formula & system & method & remark & shortest bond length Co-Co [Å] & longest bond length Co-Co [Å] & bond length Co-Al (to the adsorbate) [Å] \\
\hline
bare Co(0001) & surface Co atom (bonded to 9 Co, and to Al of the adsorbate; 0.1 Å below the adsorbate-free surface's top heavy atom; one of 2 alike) beside the adsorbed product of the step AlCl3 → AlCl2* + Cl*, coverage 1.19 per nm² & r2SCAN+rVV10 & the product may have lower forms & 2.36 & 2.56 & 2.28 \\